{"formula": "Ba(SeH)2", "sg": "P-1", "xc": "r2SCAN", "electronic permittivity by r2SCAN": 3.78}
{"formula": "ReAlSi", "sg": "P4/nmm", "xc": "HSE06", "computed band gap [eV]": 1.02}
{"formula": "NaNbSe2", "sg": "P63/mmc", "xc": "a calculation of effective masses (r2SCAN on HSE06's structure, without spin-orbit coupling)", "mean hole mass [mₑ]": 0.73, "density-of-states mass of the electrons [mₑ]": 1.98, "electron mass in the lightest direction [mₑ]": 0.40, "electron mass in the heaviest direction [mₑ]": 0.75, "electrons' distance to the next band at their edge [eV]": 0.83, "density-of-states mass of the holes [mₑ]": 0.76}
{"formula": "Sr2TaReO6", "sg": "Fm-3m", "xc": "PBEsol", "largest atomic moment [μB]": 0.42, "magnetisation [T]": 0.08, "size of the spin polarisation at Fermi level [%]": 2, "lead of parallel spins over the best other order [meV per magnetic atom]": 6}